DFT results

CaGaAlSe2TeS (space group P1) was studied in evGW@r2SCAN, where its theoretical VBM–CBM gap equals 3.86 eV.